Simulation summary

orthorhombic ordered Ga0.8Al0.2P0.2Sb0.8 in Imm2, no. 44, neutral Sb monovacancy (V_Sb) (site 2 of 4), 30-atom cell | HSE06 | theoretical widest gap near the Fermi level: 0.653 eV | theoretical gap between filled and empty levels: 0.000 eV
orthorhombic magnesium orthosilicate (Mg2SiO4) in Cmc2_1, no. 36, W dopant on a Si site (W_Si), 1 in 10 | r2SCANh (remark: doubtful: the run may have ended in a false, metastable or unconverged electronic or spin state) | theoretical widest gap near the Fermi level: 2.034 eV | theoretical gap between filled and empty levels: 1.756 eV | net spin moment of the cell: 2 μB | largest spin moment on one atom: 0.971 μB [observed: undoped Mg2SiO4 (forsterite, Pnma): band gap 8.8 eV]
monoclinic lithium indium diphosphate (LiInP2O7) in P2_1, no. 4 | MS1 | theoretical widest gap near the Fermi level: 4.902 eV | theoretical gap between filled and empty levels: 4.902 eV
monoclinic Bi3PS3 in P2_1/m, no. 11 | HSE06 | theoretical widest gap near the Fermi level: 1.002 eV | theoretical gap between filled and empty levels: 1.002 eV
AgBC4N4 in P-43m, Na substituting for Ag, 1 in 4 | LDA | theoretical widest gap near the Fermi level: 4.410 eV | theoretical gap between filled and empty levels: 4.410 eV
triclinic ordered KSbSe0.5Te1.5 in P1, no. 1, neutral Sb monovacancy (V_Sb) (site 1 of 2), 32-atom cell | r²SCAN | theoretical widest gap near the Fermi level: 0.660 eV | theoretical gap between filled and empty levels: 0.000 eV
monoclinic ordered In0.375Ga0.625Te0.5Se0.5 in Pm, no. 6 | HSE06+D3(BJ) | theoretical widest gap near the Fermi level: 1.199 eV | theoretical gap between filled and empty levels: 1.199 eV
orthorhombic rubidium silver oxide RbAgO2 in Pmmm, no. 47 | HSE06 | theoretical widest gap near the Fermi level: 2.318 eV | theoretical gap between filled and empty levels: 2.318 eV
TlBr2I in P63/mmc, Cl substituting for I, 1 in 8 | HSE06 | theoretical widest gap near the Fermi level: 2.443 eV | theoretical gap between filled and empty levels: 2.443 eV
tetragonal Al2TeSe4 in I4/m, no. 87 | GW (G0W0@r2SCAN) | theoretical widest gap near the Fermi level: 2.514 eV | theoretical gap between filled and empty levels: 2.514 eV
trigonal indium gallium aluminum nitride InGa3Al2N6 in P31m, no. 157, C dopant on a N site (C_N) (next to 1 Al and 3 Ga), 1 in 18 | HSE06 | theoretical widest gap near the Fermi level: 2.499 eV | theoretical gap between filled and empty levels: 0.000 eV | net spin moment of the cell: 1 μB | largest spin moment on one atom: 0.262 μB
delafossite LaCuO2 in R-3m, Na substituting for La, 1 in 8 | PBEsol | theoretical widest gap near the Fermi level: 2.411 eV | theoretical gap between filled and empty levels: 0.000 eV